LiInSn4 [#123]; DFT (r2SCAN); total magnetic moment per atom 0.00 μ_B/atom
LiGe2Br5 [#15]; r2SCAN+rVV10; formation energy -0.84 eV atom⁻¹